First-principles data

[MS2] LuPd2Si2 in No. 139 (remark: doubtful: it includes the strain energy of another functional's geometry): formation energy per atom = -0.81 eV/atom
[r2SCAN+rVV10] Sr2AsCl in No. 166, biaxially strained by +1% in the (0001) plane: theoretical bandgap energy = 1.63 eV
[HISS+SOC] Ba2SrNAs in No. 123: theoretical bandgap energy = 0.69 eV
[PET-MAD-S 1.6 (machine-learned potential)] CsRb2BiF6 in No. 146, under biaxial strain of +1% in the (0001) plane, other dimensions fixed: strain energy E_s = 1.064 meV atom⁻¹, average in-plane stress (tensile positive) = 0.720 GPa
[SevenNet-l3i5+D3(BJ) (machine-learned potential)] Ta2S5 in No. 15: lowest Γ-point phonon frequency excluding acoustic modes (imaginary reported as negative) = 47.56 cm^-1
[GGA-PBEsol] HfPdIn in Cmcm: polycrystalline longitudinal sound velocity = 4.027 km s⁻¹, aggregate shear-wave velocity V_S = 1.946 km s⁻¹, Debye temperature from elastic constants = 245.8 K
[r²SCAN] Co3PtGeSi3 in No. 146 (remark: without LO-TO splitting): highest phonon wavenumber at q = 0 (without LO–TO splitting) = 388 cm^-1
[HSE] Sr5MgS6 in No. 12, under uniaxial strain of -2.4% in the [010] direction: theoretical direct band gap = 3.999 eV, strain energy E_s = 3.787 meV atom⁻¹, longitudinal stress in uniaxial tension (+) or compression (−) = -1.967 GPa